Crystal  Case  Functional  Remark  O K-edge onset shift relative to the same atom without the defect, averaged over the 3 sites bonded to 2 In and 1 Zn [eV]  O K-edge onset shift relative to the same atom without the defect, averaged over the 3 sites bonded to 1 In and 1 Ga [eV]  Shift of the onset of the O K-edge absorption (relative to the same atom without the defect, mean over the 3 sites where it's bonded to 1 In, 1 Ga and 1 Zn) [eV]  Shift in the centre of gravity of the O K-edge absorption with respect to the same atom in the absence of the defect, mean across 16 sites [eV]  Shift in the center of gravity of the O K-edge absorption spectrum relative to the same atom in the defect-free structure, lowest value among 16 sites [eV]  Shift of the intensity-weighted mean energy of the oxygen K-edge absorption from the same atom's defect-free value, maximum over 16 sites [eV]
amorphous phase of InGaZnO4 (270 K/ps quench)  hydroxyl's O at interstitial H (charge +1)  r²SCAN with a full core hole  such values missed their lab check; a learned potential made the glass; some sites include a lasting rearrangement of the glass  2.06  2.05  1.69  0.99  0.32  1.53